First-principles data

Crystal  Symmetry  Case  Functional  Remark  Result
CrTi$_{4}$C$_{5}$(10$\bar{1}$1)  R$\bar{3}$m, No. 166  half a layer of Ti termination above half a layer of C, Ti, C, half a layer of Ti and C  r²SCAN  -  surface energy γ 3.30 J m-2
SrSi7N10  Pc  Sr vacancy, in the growth that favours it most  r²SCAN with HSE06 band edges  -  E$_{form}$ at the VBM (q = +1) 5.70 eV; E$_{form}$ at the VBM (q = -1) 6.16 eV; E$_{form}$ at the VBM (q = -2) 7.88 eV
Ga$_{2}$Ca$_{5}$As$_{6}$  Pbam, No. 55  point defect Te$_{As}$, Wyckoff site 4h, x = 0.16, y = 0.1, z = 0.5  r²SCAN with HSE06 band edges  -  ZPL energy for hole capture by the 0 charge state 0.52 eV; reorganisation energy λ for hole capture by a centre of charge 0 0.40 eV; average phonon energy ⟨ħω⟩ for hole trapping at a defect of charge 0 19 meV; lower bound on the HR factor for hole capture at charge 0 20.6; classical NMP hole-capture barrier (initial charge state 0) 0.01 eV
Ca2B6O11  P21/c  Ca vacancy, site 4e at 0.03 0.01 0.28  r²SCAN with HSE06 band edges  -  photoluminescence linewidth at 300 K for recombination of a conduction-band electron with the defect in charge state -1 1.00 eV
chalcopyrite GaAgSe$_{2}$  I$\bar{4}$2d, No. 122  point defect Si$_{Ga}$  r²SCAN+rVV10 with HSE06 band edges  -  charge-state transition level (+/0) referenced to the VBM 1.42 eV; charge-state transition level (+/0) under the CBM 0.01 eV
BAs  -  Al migration by the interstitial mechanism, zinc-blende, charge +3  CCSD(T) embedded in RPA+  The region's orbitals weren't clearly set apart from the rest in both structures, so the two regions may not be alike; The program warned of embedding_orbital_count_uncertain; this method missed its lab check  activation energy for 3D migration 2.10 eV
In$_{6}$Ba$_{4}$O$_{13}$(130)  Iba2, No. 45  O termination above InO, O and Ba, from the bulk band edges  r²SCAN  -  EA 3.86 eV
Ga$_{2}$PtLaGe(112)  I4mm, No. 107  Pt termination above LaGa$_{2}$ and, on the other side, Ge termination above LaGa$_{2}$  r²SCAN  -  average surface energy of the two slab faces 1.09 J m-2; half the trace of the mean surface stress tensor (tensile positive) 1.5 N/m
AuSeO$_{3}$(100)  P$\bar{1}$, No. 2  O termination above Se and O  r²SCAN+rVV10  -  offset of the empty surface band minimum below the bulk CBM 0.13 eV; isotropic part of the surface stress tensor (positive for tension) 0.8 N/m
TaI$_{2}$Cl$_{2}$  Immm, No. 71  point defect V$_{I}$, 4j site at (0.5, 0, 0.19)  DD-RSH-CAM  -  charge-state transition level (2+/+) referenced to the VBM 0.44 eV; charge-state transition level (2+/+) under the CBM 2.19 eV; charge-state transition level (+/0) referenced to the VBM 2.02 eV; charge-state transition level (+/0) under the CBM 0.61 eV
Ca$_{2}$BiO$_{6}$As(130)  Cmc2$_{1}$, No. 36  CaO termination above O  r²SCAN  -  surface energy γ 0.62 J m-2
FeSe$_{2}$  Pa$\bar{3}$, No. 205  point defect V$_{Fe}$  r²SCAN with HSE06 band edges  further charges may be stable  ZPL energy for hole capture by the +3 charge state 0.80 eV; reorganisation energy λ for hole capture by a centre of charge +3 0.48 eV; average phonon energy ⟨ħω⟩ for hole trapping at a defect of charge +3 24 meV; lower bound on the HR factor for hole capture at charge +3 19.6; classical NMP hole-capture barrier (initial charge state +3) 0.05 eV